Calculated properties

Formula  System  Functional  Remark  Forward H/D kinetic isotope effect at 125 °C  Forward H/D kinetic isotope effect at 400 °C
a Ge dangling bond (backed by two Si and one Ge) near the interface of SiO2 on relaxed Si0.75Ge0.25(001)  1.4 Å into the Si0.75Ge0.25 from interface 1, total charge 0, reaction: Ge• + H2O → Ge-OH + H  r2SCAN + harmonic transition-state theory  one path at one site in one model; the released atom ends up bonded, not free; more than one step, with one saddle converged; only H's modes are counted; no tunnelling; not checked against measurements  6.9  3.1